First-principles data

an adatom of Cl on free-standing monolayer WS2 (2H) under 2% biaxial compression
functional: HSE06
remark: not checked against measurements
formation energy when neutral (from Cl2 gas): 0.81 eV

(S_Se–V_Se) pair, both in one Se plane, in free-standing trigonal-prismatic (2H) monolayer WSe₂
functional: HSE06
remark: not checked against measurements
formation energy when neutral (from α-S and solid Se): 2.53 eV

Si on Se's site in free-standing monolayer PdSe2 (pentagonal)
functional: HSE06
remark: a hybrid suits the metal reservoir poorly; a lower bound, as the guest's own compounds aren't counted; not checked against measurements
formation energy when neutral (Se-rich, with Si from diamond-structure Si): 0.68 eV
formation energy when neutral (Pd-rich, with Si from diamond-structure Si): 0.03 eV

Nb on In's site in free-standing monolayer InSe
functional: rev-vdW-DF2
remark: not checked against measurements
formation energy when neutral (from bcc Nb and solid In): 1.82 eV

substitutional C at an inner N site in a freestanding MoSi₂N₄ monolayer
functional: rev-vdW-DF2
remark: depends on the cell's size; not checked against measurements
formation energy when neutral (from graphite and N2 gas): 2.97 eV

Zr-site Co in free-standing 1T-ZrSe₂ single layer
functional: rev-vdW-DF2
remark: depends on the cell's size; a carrier spreads over the cell; a lower bound, as the guest's own compounds aren't counted; not checked against measurements
formation energy when neutral (Zr-rich, with Co from hcp Co): 4.37 eV
formation energy when neutral (Se-rich, with Co from hcp Co): 0.47 eV

extra Al atom on the surface of free-standing puckered monolayer GeSe
functional: HSE06
remark: the same atoms are lower as another defect; not checked against measurements
formation energy when neutral (from fcc Al): 1.63 eV

C_S defect in freestanding single-layer 2H-MoS₂ at −2% biaxial strain
functional: rev-vdW-DF2
remark: a lower bound, as the guest's own compounds aren't counted; not checked against measurements
formation energy when neutral (Mo-rich, with C from graphite): 2.41 eV
formation energy when neutral (S-rich, with C from graphite): 3.73 eV

Si on Ga's site in free-standing monolayer GaTe
functional: rev-vdW-DF2
remark: not checked against measurements
formation energy when neutral (from diamond-structure Si and solid Ga): 1.60 eV